Simulation summary

According to PBEsol ΔSCF on r2SCAN+rVV10 geometries, a Cl atom (in ClMoO2; bonded to Mo) of the adsorbed product of the step O-H* + MoO2Cl2 → O-MoO2Cl* + HCl on Si(111), with one OH on each top Si atom (coverage 0.87 per nm²) (remark: its lab check passed, but had no case like this; an idealized termination; the product may have lower forms; less sure, as electrons probably drifted into a level that the hole pulls down) has a Cl 2p3/2 binding energy (referenced to the vacuum level of the adsorbate-free surface, calibrated to one measured line) of 204.08 eV.
At the r2SCAN level, S on N's site in beta-Si3N4 [P63/m] (on the N site with 3 Si neighbours at a mean 1.74 Å, net spin 0 μB at charge -1 and 1 μB at charge -2, in a metastable form at charge -1) (remark: it has rearranged away from the named sites; one charge is never the lowest (negative U); such values missed their lab check) shows a Franck–Condon energy EFC in final charge state -1, from the ground-state geometry of initial charge state -2 of 1.08 eV, a Huang–Rhys factor for lattice relaxation after the charge-state change -2 → -1, evaluated in charge state -1 of 34, an effective mode energy in charge state -1, one-dimensional -1/-2 configuration coordinate of 27 meV, a Franck–Condon energy EFC in final charge state -2, from the ground-state geometry of initial charge state -1 of 1.26 eV, a Huang–Rhys factor for lattice relaxation after the charge-state change -1 → -2, evaluated in charge state -2 of 38 and an effective mode energy in charge state -2, one-dimensional -1/-2 configuration coordinate of 29 meV.
At the ωB97M-V/SMD//B3LYP-D4 level, intermediate 2 of the aqueous SiF₃-OSi(OH)F₂ + HF reaction (Si-O bond breaking, cluster model of SiO₂) (3 further explicit waters, etchant at 1 mol/L, associative path; at this point: adduct) shows a Wiberg bond order (WBO) of the silicon–oxygen bond to the leaving group of 0.54, an IAO net charge q(Si) of the central atom of 1.99 e and a q_IAO(leaving O) of -1.03 e.
At the PBEsol on rescaled r2SCAN geometries level, a free-standing (010) slab, 1.84 nm thick, of NiSi (nickel monosilicide) [No. 62] (11-atomic-layer slab, ordered H adsorption on the top side at a coverage of 3.5 × 10¹⁴ atoms/cm², conduction along [001] at 300 K) (remark: not checked against measurements) shows a width-normalised Sharvin conductance GSh/W of 8.35 G₀/nm, a Sharvin conductance per unit area of 0.353 ×10¹⁵ S/m², a ballistic conductance per unit area relative to bulk of 0.691, a fraction of bulk conductivity at the same constant scattering time of 0.399 and a fraction of the adsorbate-free film's ballistic conductance along the same lattice direction of 0.765.